* interstitial O near the interface of SiO2 on the polar faces of 4H-SiC (model 3), 0.7 Å into the amorphous SiO2 from interface 1, the Si face, (0001), of 4H-SiC against SiO2, bonded to 1 C + 1 Si at charge +2, bonded to 2 Si at charge -2: HISS (remark: one site in one model; one charge is only metastable; a charge may be bound only by the small cell; the same calculation in HSE06 missed its lab check) Fermi level above the 4H-SiC VBM at which charge states 0 and -1 have equal formation energy 4.14 eV, Fermi level above the 4H-SiC VBM at which charge states -1 and -2 have equal formation energy 4.01 eV